First-principles data

rev-vdW-DF2 predicts that Cu(111) with adsorbed CH3N(CH3)CHC(CH2)O (remark: this method missed its lab check) has an E_form using CH4, H2O, NH3 and H2 gases as references of 5.57 eV. r2SCAN+rVV10//rev-vdW-DF2 gives Mo(110) with adsorbed BHCl (remark: the same calculation in rev-vdW-DF2 missed its lab check) an E_f [BH3(g)/HCl(g)/H2(g) reference] of -3.17 eV. hybrid DFT (HSE06) gives O_i in a-InGaZnO4 (relative to (1/2)O2 with EF at the CB minimum, site whose relaxed q = 0 state is a peroxy group, bonds in Å: first O to Ga 1.88 and Zn 2.07, second O to Zn 2.00 and 2.22) (remark: a learned potential made the glass; not checked against measurements, and a related check on crystals missed; a single hole may be bound too weakly; one site in one model) a formation energy at charge -1 of 0.56 eV. optB88-vdW//rev-vdW-DF2 predicts that adsorbed SiH2N(C(CH3)(NCH3))(CH3) on the (10-15) surface of ruthenium (remark: the same calculation in rev-vdW-DF2 missed its lab check; some starts fell apart, so it may be short-lived) has an E_form using CH4, NH3, SiH4 and H2 gases as references of 0.13 eV. r2SCAN+rVV10//rev-vdW-DF2 predicts that CH3N(CH2)CH2 adsorbed on the Al/Sc termination of Al3Sc(111) (remark: the same calculation in rev-vdW-DF2 missed its lab check) has an E_f [CH4(g)/NH3(g)/H2(g) reference] of 2.67 eV. r2SCAN+rVV10//rev-vdW-DF2 predicts that SiH3 adsorbed on Rh(111) precovered with 7.0 Cl per nm² (1.01 nm² cell) (remark: the same calculation in rev-vdW-DF2 missed its lab check on clean surfaces; an adsorbed state may be short-lived; the slab's lower magnetic state isn't used) has a formation energy with SiH4(g) and H2(g) as reference states of -1.24 eV. hybrid DFT (HSE06) gives V_O containing one H in amorphous In_3Ga_2Zn_1O_x (Fermi level at the CBM, ½O2 and ½H2 as reference states, averaged over 3 sites with 3 In and 1 Ga as nearest neighbors) (remark: a learned potential made the glass; not checked against measurements) a formation energy at charge +1 of 3.17 eV. hybrid DFT (HSE06) gives Ga-vacancy defect near the interface of a pseudomorphically strained Al0.5Ga0.5N epilayer on GaN(0001) (6.0 Å into the Al0.5Ga0.5N from interface 2, the N face, (000-1), of GaN against Al0.5Ga0.5N, at a site bonded to 4 N, Fermi level at the VBM of GaN, against α-Ga) (remark: one site in one model; the defect moves or rebonds away from this site; includes a wider rearrangement of the stack; not converged with the cell's size; a hybrid's energy for a metal is a doubtful reference; not checked against measurements) a formation energy of the defect with charge q = +4 of 6.53 eV. rev-vdW-DF2 gives IrF2 adsorbed on Ir(211) with an N precoverage of 3.7 nm⁻² (periodic surface cell of 1.09 square nanometres) (remark: this method missed its lab check on clean surfaces; an adsorbed state may be short-lived) a ΔEf (vs. Ir(s), HF(g), H2(g)) of 0.48 eV and a weakening of adsorption relative to the clean surface (positive if weaker) of 0.28 eV. RPBE//rev-vdW-DF2 gives MoHCp2 adsorbed on Si-terminated hexagonal MoSi2(10-11) (remark: the same calculation in rev-vdW-DF2 missed its lab check; the surface itself rearranges) a ΔEf (vs. Mo(s), CH4(g), H2(g)) of 13.18 eV. hybrid DFT (HSE06) predicts that oxygen vacancy near the a-Al2O3/a-In3GaZn2O8 interface (with the Fermi level at the a-In3GaZn2O8 VBM and O2 molecules as reference state, 5.2 Å into a-In3GaZn2O8 from interface 2, bonds to 2 indium and 2 zinc) (remark: one site in one model; a lower structure may be missing; not checked against measurements) has a formation energy of the defect with charge q = +2 of -1.37 eV. r2SCAN+rVV10//rev-vdW-DF2 gives SiF2N(CH3)2 adsorbed on Si-terminated tetragonal WSi2(112) (remark: the same calculation in rev-vdW-DF2 missed its lab check) an E_f vs. CH4(g), NH3(g), SiH4(g), HF(g) and H2(g) of -3.01 eV. r2SCAN+rVV10//rev-vdW-DF2 gives Ru(tmm) adsorbed on Al-terminated RuAl(100) (tmm: trimethylenemethane) (remark: the same calculation in rev-vdW-DF2 missed its lab check) a ΔEf (vs. Ru(s), CH4(g), H2(g)) of 4.54 eV. rev-vdW-DF2 gives SiC adspecies on the Si termination of NiSi2(111) (remark: this method missed its lab check) an E_f [CH4(g)/SiH4(g)/H2(g) reference] of 2.84 eV. HSE06 (relaxed in HSE06) gives chlorine substituting for oxygen in amorphous indium gallium zinc oxide (In:Ga:Zn = 5:1:3) (at an O site originally bonded to In at 2.07 Å, Zn at 2.15 Å, In at 2.23 Å, In at 2.34 Å, Fermi level at the conduction band minimum, against ½Cl2 and ½O2) (remark: a learned potential made the glass; not checked against measurements; one site in one model; may include the glass's own relaxation) a formation energy at charge +1 of 0.37 eV. RPBE//rev-vdW-DF2 predicts that CH3CCHC adsorbed on the Co/Si termination of CoSi(100) (remark: the same calculation in rev-vdW-DF2 missed its lab check) has a formation energy with CH4(g) and H2(g) as reference states of 5.43 eV. hybrid DFT (HSE06) predicts that an O vacancy holding one H in amorphous Ga-Zn oxide (Ga:Zn = 1:2) (mean over 4 sites with 2 Ga + 1 Zn around the site, Fermi level at the conduction band minimum, against ½O2 and ½H2) (remark: a learned potential made the glass; not checked against measurements; some of its traps are shallow in r2SCAN, and may ionise in a larger cell) has a formation energy at charge -1 of 4.67 eV. r2SCAN+rVV10//rev-vdW-DF2 predicts that CH3C(CH)NC(CH3)N adsorbed on the Al/Ni termination of NiAl(110) (remark: the same calculation in rev-vdW-DF2 missed its lab check) has an E_f [CH4(g)/NH3(g)/H2(g) reference] of 5.68 eV. hybrid DFT (HSE06) predicts that amorphous In-Ga-O (In:Ga = 1:5) containing one interstitial N2 molecule (site: beside a void, form at q = 0: N2 molecule, metal bonds: none on either N, EC − EF = 0 eV, reference: N2(g)) (remark: a learned potential made the glass; not checked against measurements; without dispersion; one site in one model) has a formation energy at charge 0 of 1.48 eV. optB88-vdW//rev-vdW-DF2 gives atomic Al adsorbed on Al-terminated Al3Ta(110) (remark: the same calculation in rev-vdW-DF2 missed its lab check) a formation energy with solid elemental Al as reference of 0.22 eV. optB88-vdW//rev-vdW-DF2 gives CCN adspecies on the Si termination of Mo3Si(110) (remark: the same calculation in rev-vdW-DF2 missed its lab check) an E_f [CH4(g)/NH3(g)/H2(g) reference] of 3.88 eV. hybrid DFT (HSE06) predicts that a substitutional nitrogen impurity (N_O) in an amorphous oxide of In and Ga in the atomic ratio 1:2 (mean over 3 sites with 4 Ga around the defect's anion, Fermi level at the conduction band minimum, against ½N2 and ½O2) (remark: a learned potential made the glass; not checked against measurements, and a related check on crystals missed) has a formation energy at charge -1 of 3.71 eV. RPBE//rev-vdW-DF2 predicts that CH2 adspecies on the Si termination of NbSi2(10-12) (remark: the same calculation in rev-vdW-DF2 missed its lab check) has a formation energy with CH4(g) and H2(g) as reference states of 0.91 eV. DFT (r2SCAN) predicts that a substitutional fluorine impurity (F_O) in an amorphous oxide of In and Ga in the atomic ratio 2:1 (averaged over sites, Fermi level at EC, chemical potentials from ½F2 and ½O2) (remark: a learned potential made the glass; not checked against measurements) has a formation energy at charge +1 of -1.30 eV. rev-vdW-DF2 predicts that Al(C2H5)3F adsorbed on the Al/Rh termination of RhAl(110) (remark: this method missed its lab check; a bond is so stretched that an adsorbate may be little more than its pieces) has a formation energy ΔEf with respect to solid aluminum and gaseous CH4, HF and H2 of 1.32 eV. hybrid DFT (HSE06) gives nitrogen substituting for oxygen in amorphous indium gallium zinc oxide (In:Ga:Zn = 1:1:2) (oxygen position formerly bound to gallium (1.83 Å) and zinc (1.95, 1.97, 2.05 Å), electron chemical potential at the CBM, atomic references ½N2 and ½O2) (remark: a learned potential made the glass; not checked against measurements, and a related check on crystals missed; one site in one model) a formation energy at charge +1 of 6.54 eV and a formation energy at charge -1 of 3.72 eV. r2SCAN+rVV10//rev-vdW-DF2 predicts that CH3N(CH3)CH2CH adspecies on the Si termination of CoSi2(111) (remark: the same calculation in rev-vdW-DF2 missed its lab check) has an E_f [CH4(g)/NH3(g)/H2(g) reference] of 2.79 eV. RPBE//rev-vdW-DF2 gives CHCHCHCC adsorbed on Mo/N-terminated β-Mo2N(001) (remark: the same calculation in rev-vdW-DF2 missed its lab check) a formation energy with CH4(g) and H2(g) as reference states of 6.36 eV. RPBE//rev-vdW-DF2 predicts that adsorbed CHNH2 on the silicon-terminated (210) surface of HfSi (indexed with b < c < a) (remark: the same calculation in rev-vdW-DF2 missed its lab check) has an E_f [CH4(g)/NH3(g)/H2(g) reference] of 1.40 eV. hybrid DFT (HSE06) gives interstitial chlorine in amorphous indium gallium oxide (In:Ga = 1:1) (at a site where it rests at charge -1 as a chloride ion, with Cl bonded to Ga at 2.40 Å, Ga at 2.57 Å, In at 2.60 Å, Fermi level at the conduction band minimum, against ½Cl2) (remark: a learned potential made the glass; not checked against measurements; one site in one model) a formation energy at charge -1 of -0.53 eV. HISS predicts that a substitutional fluorine impurity (F_O) in an amorphous oxide of In and Ga in the atomic ratio 3:1 (O site, originally CN = 3 with r(O–In) = 2.14, 2.19, 2.28 Å, EC − EF = 0, w.r.t. ½F2 and ½O2) (remark: a learned potential made the glass; not checked against measurements; one site in one model) has a formation energy at charge +1 of -1.32 eV and a formation energy at charge -1 of 1.77 eV. HSE06 (relaxed in HSE06) predicts that N on O's site in amorphous In-Ga-Zn oxide (In:Ga:Zn = 1:3:2) (at an O site originally bonded to Ga at 1.87 Å, Ga at 1.87 Å, Ga at 1.88 Å, Fermi level at the conduction band minimum, against ½N2 and ½O2) (remark: a learned potential made the glass; not checked against measurements, and a related check on crystals missed; one site in one model) has a formation energy at charge +1 of 6.33 eV, a formation energy at charge 0 of 4.50 eV and a formation energy at charge -1 of 3.42 eV.